Compound; Space group; Theory; Remark; Result
InZnMg3; C2/m; DFT-r2SCAN; -; "single-crystal elastic constant C44 21.6 GPa; single-crystal elastic constant C55 16.5 GPa; single-crystal elastic constant C66 15.5 GPa; single-crystal elastic constant C15 2.3 GPa; single-crystal elastic constant C25 5.7 GPa; single-crystal elastic constant C35 -5.8 GPa"
AlAg2F5; Cmcm; DFT-r2SCAN; elastically unstable; "single-crystal elastic constant C11 117 GPa; single-crystal elastic constant C12 63.5 GPa; single-crystal elastic constant C13 23.4 GPa; single-crystal elastic constant C22 168 GPa; single-crystal elastic constant C23 42.2 GPa; single-crystal elastic constant C33 90.6 GPa"
C4H14Na2O9S4; Pc; r²SCAN+rVV10; -; "single-crystal elastic constant C44 14.8 GPa; single-crystal elastic constant C55 7.3 GPa; single-crystal elastic constant C66 12.0 GPa; single-crystal elastic constant C15 3.5 GPa; single-crystal elastic constant C25 1.0 GPa; single-crystal elastic constant C35 0.4 GPa"
SrGeVO5; C2/c; r²SCAN+U; -; "single-crystal elastic constant C44 11.9 GPa; single-crystal elastic constant C55 87.5 GPa; single-crystal elastic constant C66 49.8 GPa; single-crystal elastic constant C15 48.9 GPa; single-crystal elastic constant C25 6.8 GPa; single-crystal elastic constant C35 -23.2 GPa"
CuRuZr2; P4/mmm; DFT-r2SCAN; -; "single-crystal elastic constant C11 245 GPa; single-crystal elastic constant C12 103 GPa; single-crystal elastic constant C13 118 GPa; single-crystal elastic constant C33 248 GPa; single-crystal elastic constant C44 60.1 GPa; single-crystal elastic constant C66 23.8 GPa"
Pt2Ni2Fe3; C2/m; DFT-r2SCAN; -; single-crystal elastic constant C46 10.4 GPa
SnAg3; Pmm2; DFT-r2SCAN; -; "single-crystal elastic constant C44 30.1 GPa; single-crystal elastic constant C55 15.5 GPa; single-crystal elastic constant C66 23.5 GPa"
Zr3RhPd2Al3; P-62m; DFT-r2SCAN; -; "single-crystal elastic constant C11 213 GPa; single-crystal elastic constant C12 101 GPa; single-crystal elastic constant C13 139 GPa; single-crystal elastic constant C33 164 GPa; single-crystal elastic constant C44 75.0 GPa"
GaYBaS4; P2_1/m; r²SCAN+rVV10; elastically unstable; "single-crystal elastic constant C11 95.1 GPa; single-crystal elastic constant C12 20.4 GPa; single-crystal elastic constant C13 28.1 GPa; single-crystal elastic constant C22 77.3 GPa; single-crystal elastic constant C23 17.6 GPa; single-crystal elastic constant C33 108 GPa"
Mo2Ho2C3; C2/m; DFT-r2SCAN; -; single-crystal elastic constant C46 11.1 GPa
MnCu3Zn12; P4/mmm; DFT-r2SCAN; -; "single-crystal elastic constant C11 147 GPa; single-crystal elastic constant C12 80.8 GPa; single-crystal elastic constant C13 101 GPa; single-crystal elastic constant C33 130 GPa; single-crystal elastic constant C44 68.8 GPa; single-crystal elastic constant C66 63.7 GPa"
Pt2SnGe; Pmmn; DFT-r2SCAN; -; "single-crystal elastic constant C44 59.4 GPa; single-crystal elastic constant C55 23.0 GPa; single-crystal elastic constant C66 57.6 GPa"
Ba2MgPt2In3; Cm; DFT-r2SCAN; -; "single-crystal elastic constant C44 44.1 GPa; single-crystal elastic constant C55 23.8 GPa; single-crystal elastic constant C66 23.7 GPa; single-crystal elastic constant C15 0.6 GPa; single-crystal elastic constant C25 -1.9 GPa; single-crystal elastic constant C35 -0.4 GPa"
Bi4TiZr; I422; r²SCAN+rVV10; -; "single-crystal elastic constant C11 156 GPa; single-crystal elastic constant C12 38.6 GPa; single-crystal elastic constant C13 56.7 GPa; single-crystal elastic constant C33 123 GPa; single-crystal elastic constant C44 29.7 GPa; single-crystal elastic constant C66 49.2 GPa"
gamma-In2S3; P-3m1; r²SCAN+rVV10; -; "single-crystal elastic constant C11 120 GPa; single-crystal elastic constant C12 44.5 GPa; single-crystal elastic constant C13 16.1 GPa; single-crystal elastic constant C33 39.3 GPa; single-crystal elastic constant C44 11.0 GPa; single-crystal elastic constant C14 4.8 GPa"
FeCrGe2; P2_1; DFT-r2SCAN; -; "single-crystal elastic constant C11 266 GPa; single-crystal elastic constant C12 86.1 GPa; single-crystal elastic constant C13 96.5 GPa; single-crystal elastic constant C22 271 GPa; single-crystal elastic constant C23 86.8 GPa; single-crystal elastic constant C33 261 GPa"
CdK4Br6; R-3c; r²SCAN+rVV10; -; "single-crystal elastic constant C11 30.0 GPa; single-crystal elastic constant C12 12.9 GPa; single-crystal elastic constant C13 11.1 GPa; single-crystal elastic constant C33 34.7 GPa; single-crystal elastic constant C44 11.3 GPa; single-crystal elastic constant C14 0.6 GPa"
Ga2PdRhSr; I-4m2; DFT-r2SCAN; -; "single-crystal elastic constant C11 132 GPa; single-crystal elastic constant C12 64.5 GPa; single-crystal elastic constant C13 55.4 GPa; single-crystal elastic constant C33 97.1 GPa; single-crystal elastic constant C44 46.5 GPa; single-crystal elastic constant C66 58.7 GPa"
Ta2SrBaO7; Immm; DFT-r2SCAN; -; "single-crystal elastic constant C11 337 GPa; single-crystal elastic constant C12 77.1 GPa; single-crystal elastic constant C13 77.8 GPa; single-crystal elastic constant C22 347 GPa; single-crystal elastic constant C23 61.3 GPa; single-crystal elastic constant C33 154 GPa"
PdAu6Ga; I4/mmm; DFT-r2SCAN; -; "single-crystal elastic constant C11 177 GPa; single-crystal elastic constant C12 154 GPa; single-crystal elastic constant C13 132 GPa; single-crystal elastic constant C33 163 GPa; single-crystal elastic constant C44 30.0 GPa; single-crystal elastic constant C66 53.4 GPa"
GaZn2LaGe; Imm2; DFT-r2SCAN; -; "single-crystal elastic constant C11 133 GPa; single-crystal elastic constant C12 46.4 GPa; single-crystal elastic constant C13 54.4 GPa; single-crystal elastic constant C22 118 GPa; single-crystal elastic constant C23 62.3 GPa; single-crystal elastic constant C33 132 GPa"
CuPtCa2; P2_1/m; DFT-r2SCAN; -; "single-crystal elastic constant C44 33.0 GPa; single-crystal elastic constant C55 25.7 GPa; single-crystal elastic constant C66 32.4 GPa; single-crystal elastic constant C15 -1.4 GPa; single-crystal elastic constant C25 1.5 GPa; single-crystal elastic constant C35 6.2 GPa"
FeB3F12; P6_3/m; r²SCAN+U+rVV10; -; "single-crystal elastic constant C11 23.4 GPa; single-crystal elastic constant C12 11.8 GPa; single-crystal elastic constant C13 27.4 GPa; single-crystal elastic constant C33 162 GPa; single-crystal elastic constant C44 26.6 GPa"
Pd5Rh2La4; P2/m; DFT-r2SCAN; -; single-crystal elastic constant C46 0.4 GPa